Calculated properties

Formula	Symmetry	Case	Method	Remark	Result	experimental value
Gd-Mn-Sn compound Gd12Mn6Sn	Im-3	-	PBE+U	-	calculated gap between occupied and unoccupied bands at the sampled k-points (may overestimate the band gap, reported as 0 below 0.1 eV) 0.00 eV	-
cubic perovskite SrNbO3	Pm-3m	-	LDA	-	near-Fermi-level density of states (DOS, window half-width ≈ 0.2 eV) 0.225 states/eV per atom	-
SnGeSe4	I-4	-	PBE	-	direction-averaged hole mass mh (harmonic mean) 0.497 m₀	-
Be2YN2Cl	P-6m2	+0.8% biaxial strain in the (0001) plane	PBE	-	calculated band-gap energy 1.25 eV	-
WTaCN	Cm	ε_[010] = +1.5%, uniaxial	PBEsol	-	volume per atom 10.6 Å³ per atom	-
aluminum antimonide AlSb	F-43m	-	PBE	-	calculated lowest direct bandgap 1.637 eV	smallest direct gap 2.15 eV
zinc tantalum oxide Zn4Ta2O9	P-3c1	ε_biax = +1% in the (10-10) plane	SevenNet-l3i5+D3(BJ) (machine-learned potential)	-	strain energy 1.485 meV/atom; average in-plane normal stress (+ tensile, − compressive) 2.119 GPa	-
ZrOTe	I-4m2	-	PBE	doubtful: it includes the strain energy of another functional's geometry	heat of formation -1.11 eV/atom	-